Computed values

Crystal	Space group	Case	Theory	Remark	Result	experiment
Ca (calcium)	-	slab model of the (110) surface, thickness ≈ 14 Å, Mg substituted for the outermost Ca	PBEsol	-	mean density of states in a window of roughly ±0.2 eV centred on EF 1.080 states/eV per atom	-
2H β-gallium selenide	-	two-dimensional structure, thickness of 3 layers	revPBE+D3	-	valence band maximum below the vacuum level 5.2 eV	GaSe (phase not stated): ionisation energy 5.4 eV
In4Ga2P3Sb3	C2, monoclinic	-	PET-MAD-S 1.6 (machine-learned potential)	-	G_Hill 29.17 GPa; aggregate Young's modulus Y (VRH) 74.27 GPa; VRH Poisson's ratio 0.273; Vickers hardness (empirical model) 4.405 GPa; longitudinal wave speed cL in a polycrystal 4.221 km/s; polycrystalline shear wave velocity 2.358 km/s	-
InGaAl2P4	Pm, monoclinic	-	PET-OMat-S+D3(BJ) (machine-learned potential)	-	mean atomic volume 21 Å^3/atom	-
Ta2C (tantalum hemicarbide)	-	slab model of the (11-20) surface, thickness ≈ 8 Å, Nb substituted for the outermost Ta	PBEsol	-	work function Φ 3.7 eV	-
(11-20)-oriented hexagonal tungsten disilicide surface	-	t_film = 3.1 Å	PET-MAD-S 1.6 (machine-learned potential)	-	surface energy per unit area 2.2 J/m²	-
Ag (silver)	-	slab model of the (0001) surface, around 12 Å in thickness	PBE	-	calculated band gap 0.0 eV	-
NbP (niobium phosphide)	I41md, tetragonal	(110)-oriented surface, t_film = 7.0 Å	PBE	doubtful: it includes the strain energy of another functional's geometry	surface energy per unit area 2.1 J/m²	-
WMoCSi	P3m1, trigonal	neutral W vacancy, simulation box of 36 atoms	vdW-DF-cx	-	mean density of states in a window of roughly ±0.4 eV centred on EF 0.559 states/eV per atom	-
In (indium)	-	slab model of the (111) surface, thickness ≈ 9 Å, Sb substituted for the outermost In	r2SCAN	-	calculated band gap 0.0 eV	-
(11-20)-oriented ordered GaP0.5Sb0.5 surface	R-3m, rhombohedral	t_film = 3.7 Å	optB88-vdW	-	mean density of states in a window of roughly ±0.2 eV centred on EF 0.454 states/eV per atom	-
(001)-oriented MoRuNi surface	C2/m, monoclinic	t_film = 18.0 Å	r2SCAN	-	mean density of states in a window of roughly ±0.2 eV centred on EF 1.015 states/eV per atom	-
MgCdZnO3	Cm, monoclinic	-	r2SCAN+D3(BJ)	-	calculated direct gap Eg,dir 1.331 eV	-
(111)-oriented L12 Ni3Fe surface	Pm-3m, cubic	t_film = 8.1 Å	PBEsol	-	surface energy per unit area 2.4 J/m²	-
HfSiC2	P3m1, trigonal	Al substituting for Si (site 3 of 3), sublattice concentration 1/9	PBEsol	-	lattice constant a 3.297 Å; unit cell dimension c 16.64 Å; average distance from the dopant site to its 4 nearest neighbors 2.079 Å; relative change in volume per atom 0.934 %	-
SrAlSi	P-6m2, hexagonal	neutral Sr vacancy, 24 atoms per supercell, pure elements as reference	MS2	doubtful: it includes the strain energy of another functional's geometry	energy of formation 2.6 eV	-